Computed values

| compound | space group | system | method | remark | result | observed |
|---|---|---|---|---|---|---|
| ordered AgAlS0.5Te1.5 | No. 7 | P1 configuration, 42% heteroatomic pairs | hybrid DFT (HSE06) | - | crystallographic density Dx 5.021 g/cm³; mean nearest-neighbour (NN) spacing 2.519 Å; lattice parameter along the a axis 7.216 Å; b 8.820 Å; lattice parameter c 7.393 Å; conventional-cell β 105.8 deg | - |
| germanium oxide (GeO2) | No. 87 | - | DFT (r2SCAN) | - | crystallographic density Dx 5.077 g/cm³; mean nearest-neighbour (NN) spacing 1.878 Å; lattice parameter along the a axis 9.764 Å; lattice parameter c 2.871 Å; average of the 6 shortest interatomic distances from the Ge site 1.901 Å | GeO2 (amorphous, vitreous): density 3.637 g/cm³ (298 K) |
| Hf2Rh4NiPd | Cmmm | - | DFT (PBEsol) | - | crystallographic density Dx 13.39 g/cm³; mean nearest-neighbour (NN) spacing 2.692 Å; lattice parameter along the a axis 7.578 Å; b 7.839 Å; lattice parameter c 3.899 Å; average of the 12 shortest interatomic distances from the Hf site 2.736 Å | - |
| Co1 Ta1 | No. 221 | - | DFT (r2SCAN) | not the ground state | crystallographic density Dx 13.76 g/cm³; mean nearest-neighbour (NN) spacing 2.659 Å; lattice parameter along the a axis 3.071 Å; average of the 8 shortest interatomic distances from the Co site 2.659 Å | - |
| Bi2 Se4 Sr3 Te2 | No. 166 | - | r²SCAN+D3(BJ) | - | crystallographic density Dx 5.968 g/cm³; mean nearest-neighbour (NN) spacing 3.080 Å; lattice parameter along the a axis 4.367 Å; lattice parameter c 63.27 Å; average of the 6 shortest interatomic distances from the Se site 3.111 Å | - |
| C4H5Br3O3 | No. 2 | under an applied pressure of 6 GPa | HSE06+D3 | - | crystallographic density Dx 3.494 g/cm³; mean nearest-neighbour (NN) spacing 1.296 Å; average distance from the Br site to the atoms in its nearest-neighbour shell 1.919 Å | - |
| C1 Ta2 Zn1 | No. 166 | - | DFT (r2SCAN) | - | crystallographic density Dx 12.85 g/cm³; mean nearest-neighbour (NN) spacing 2.334 Å; lattice parameter along the a axis 3.091 Å; lattice parameter c 20.58 Å; average of the 3 shortest interatomic distances from the Ta site 2.167 Å | - |
| Li4 Sc3 | No. 139 | - | DFT (r2SCAN) | - | crystallographic density Dx 1.796 g/cm³; mean nearest-neighbour (NN) spacing 2.957 Å; lattice parameter along the a axis 3.467 Å; lattice parameter c 25.02 Å; average distance from the Li site to the atoms in its nearest-neighbour shell 3.126 Å | - |
| ordered Zn0.5Cd0.5S0.5Se0.25Te0.25 | No. 39 | - | DFT (r2SCAN) | - | crystallographic density Dx 5.137 g/cm³; mean nearest-neighbour (NN) spacing 2.463 Å; lattice parameter along the a axis 8.253 Å; b 8.297 Å; lattice parameter c 11.83 Å | - |
| ordered Hg0.75Mg0.25S0.5Se0.5 | No. 35 | - | DFT (r2SCAN) | - | crystallographic density Dx 6.539 g/cm³; mean nearest-neighbour (NN) spacing 2.536 Å; lattice parameter along the a axis 8.465 Å; b 8.492 Å; lattice parameter c 5.992 Å; average of the 4 shortest interatomic distances from the Mg site 2.516 Å | - |
| As2 Cu2 Er1 | No. 164 | - | DFT (PBEsol) | - | crystallographic density Dx 8.253 g/cm³; mean nearest-neighbour (NN) spacing 2.492 Å; lattice parameter along the a axis 3.999 Å; lattice parameter c 6.454 Å; average of the 6 shortest interatomic distances from the Er site 2.858 Å | - |
| ordered InAs0.5P0.5 | No. 8 | - | DFT (r2SCAN) | - | crystallographic density Dx 5.143 g/cm³; mean nearest-neighbour (NN) spacing 2.583 Å | - |
| Cu2 In1 Sm2 | No. 65 | - | DFT (PBEsol) | - | crystallographic density Dx 8.110 g/cm³; mean nearest-neighbour (NN) spacing 2.760 Å; lattice parameter along the a axis 4.150 Å; b 14.18 Å; lattice parameter c 3.777 Å; average of the 2 shortest interatomic distances from the Cu site 2.485 Å | - |
| Co1 Fe5 Mn6 | No. 71 | - | DFT (r2SCAN) | - | crystallographic density Dx 6.881 g/cm³; mean nearest-neighbour (NN) spacing 2.613 Å; lattice parameter along the a axis 3.821 Å; b 7.336 Å; lattice parameter c 11.50 Å; average of the 12 shortest interatomic distances from the Mn site 2.670 Å | - |
| Nb2 Se10 Sn3 | No. 12 | - | r²SCAN+D3(BJ) | - | crystallographic density Dx 5.772 g/cm³; mean nearest-neighbour (NN) spacing 2.600 Å; lattice parameter along the a axis 33.84 Å; b 3.717 Å; lattice parameter c 6.092 Å; conventional-cell β 90.06 deg | - |
| C1 Co1 Re1 Si2 Y2 | No. 8 | - | DFT (r2SCAN) | - | crystallographic density Dx 7.133 g/cm³; mean nearest-neighbour (NN) spacing 2.201 Å; lattice parameter along the a axis 10.80 Å; b 4.005 Å; lattice parameter c 6.819 Å; conventional-cell β 129.2 deg | - |
| Ru1 Sb4 | No. 20 | - | hybrid DFT (HSE06) | - | crystallographic density Dx 7.816 g/cm³; mean nearest-neighbour (NN) spacing 2.612 Å; lattice parameter along the a axis 6.114 Å; b 12.33 Å; lattice parameter c 6.629 Å; average of the 4 shortest interatomic distances from the Sb site 2.787 Å | - |
| Co1 Ni1 Ru6 | No. 200 | - | DFT (r2SCAN) | - | crystallographic density Dx 11.37 g/cm³; mean nearest-neighbour (NN) spacing 2.434 Å; lattice parameter along the a axis 4.729 Å; average of the 12 shortest interatomic distances from the Ni site 2.643 Å | - |
| Al3 Co2 Ni3 | No. 123 | - | DFT (PBEsol) | - | crystallographic density Dx 6.921 g/cm³; mean nearest-neighbour (NN) spacing 2.421 Å; lattice parameter along the a axis 2.806 Å; lattice parameter c 11.42 Å; average of the 14 shortest interatomic distances from the Ni site 2.611 Å | - |
| Bi2 O6 Zn1 | No. 58 | - | DFT (r2SCAN) | - | crystallographic density Dx 7.945 g/cm³; mean nearest-neighbour (NN) spacing 2.062 Å; lattice parameter along the a axis 4.885 Å; b 5.457 Å; lattice parameter c 9.085 Å; average of the 6 shortest interatomic distances from the Zn site 2.079 Å | - |
| ordered Ta2In0.5Ga0.5 | No. 12 | - | DFT (r2SCAN) | - | crystallographic density Dx 13.92 g/cm³; mean nearest-neighbour (NN) spacing 2.831 Å; lattice parameter along the a axis 9.635 Å; b 3.489 Å; lattice parameter c 6.898 Å; conventional-cell β 110.8 deg | - |
| Cr1 Ir2 Ni1 | No. 119 | - | DFT (PBEsol) | - | crystallographic density Dx 16.30 g/cm³; mean nearest-neighbour (NN) spacing 2.575 Å; lattice parameter along the a axis 3.642 Å; lattice parameter c 7.606 Å; average of the 12 shortest interatomic distances from the Ir site 2.614 Å | - |
| Li1 Pt3 Sb4 Sr2 | No. 115 | - | DFT (r2SCAN) | - | crystallographic density Dx 8.825 g/cm³; mean nearest-neighbour (NN) spacing 2.849 Å; lattice parameter along the a axis 4.649 Å; lattice parameter c 10.92 Å; average of the 4 shortest interatomic distances from the Li site 2.740 Å | - |
| Nb1 Se5 Te3 W3 | No. 156 | - | r²SCAN+D3(BJ) | - | crystallographic density Dx 8.690 g/cm³; mean nearest-neighbour (NN) spacing 2.597 Å; lattice parameter along the a axis 3.421 Å; lattice parameter c 26.82 Å; average of the 6 shortest interatomic distances from the W site 2.603 Å | - |